Compound	Symmetry	System	Method	Remark	Result
Al₄NiMgO₈	R3m, rhombohedral	-	r2SCAN+U and HSE06	-	elastic constant C11 384 GPa; elastic constant C12 128 GPa; elastic constant C13 114 GPa; elastic constant C33 393 GPa; elastic constant C44 91.2 GPa; elastic constant C14 34.9 GPa
SiO2	P21/c	-	r2SCAN	-	highest polar longitudinal optical phonon frequency 1255 1/cm
Sr2Bi2O2Se3	C2/m	-	r2SCAN+SOC	The undoped crystal's own electrons and holes change the coefficient by 10 μV/K or more up to 10¹⁸ per cm³ at 900 K, and the second set's often at heavier doping and lower temperature too. Those values hang on the gap, and on giving electrons and holes the same relaxation time. r2SCAN usually makes a gap too narrow. HSE06 gives these bands a gap of 1.25 eV	intrinsic conductivity per unit relaxation time (σ/τ) along the best-conducting principal axis at T = 600 K 0.00066 ×10¹⁸ per Ω m s; intrinsic conductivity per unit relaxation time (σ/τ) along the best-conducting principal axis at T = 900 K 0.035 ×10¹⁸ per Ω m s; undoped conductivity-to-relaxation-time ratio in the second most conductive principal direction at 600 K 0.00046 ×10¹⁸ per Ω m s; undoped conductivity-to-relaxation-time ratio in the second most conductive principal direction at 900 K 0.023 ×10¹⁸ per Ω m s; intrinsic conductivity per relaxation time σ/τ at 600 K along the least conductive axis 6.9e-05 ×10¹⁸ per Ω m s; intrinsic conductivity per relaxation time σ/τ at 900 K along the least conductive axis 0.0036 ×10¹⁸ per Ω m s
VCu₂RbS₄	Ama2, orthorhombic	-	r2SCAN+SOC	The undoped crystal's own electrons and holes change the coefficient by 10 μV/K or more up to 10¹⁸ per cm³ at 900 K, and the second set's often at heavier doping and lower temperature too. Those values hang on the gap, and on giving electrons and holes the same relaxation time. r2SCAN usually makes a gap too narrow. HSE06 gives these bands a gap of 2.13 eV	σ/τ at zero doping and T = 600 K 5.9e-05 ×10¹⁸ per Ω m s; σ/τ at zero doping and T = 900 K 0.0061 ×10¹⁸ per Ω m s
VAgOF₄	P2₁/c, monoclinic	holes	r2SCAN+SOC	The holes are so heavy that they may hop rather than move in bands, which the calculation assumes	max. power factor/τ (T = 300 K) 6.8 ×10¹⁰ W/(m K² s); max. power factor/τ (T = 600 K) 6.4 ×10¹⁰ W/(m K² s); max. power factor/τ (T = 900 K) 5.3 ×10¹⁰ W/(m K² s)
luzonite-type Ga₀.₇₅Al₀.₂₅As	-	-	r2SCAN	-	powder d_eff 65.9 pm/V; maximum SHG coefficient d for parallel pump and harmonic polarizations 90.1 pm/V; index of refraction (n) 3.257; Miller δ 0.074 pm/V
Sn₂BeMgP₄	I4̄, tetragonal	-	r2SCAN	-	shortest Be–P bond length 2.22 Å; shortest Mg–P bond length 2.51 Å; shortest Sn–P bond length 2.51 Å
RbEuS₂O₈	C2/c, monoclinic	-	r2SCAN	-	1D u_rms(Rb) at 0 K 0.055 Å; 1D u_rms(Eu) at 0 K 0.036 Å; 1D u_rms(S) at 0 K 0.044 Å; 1D u_rms(O) at 0 K 0.063 Å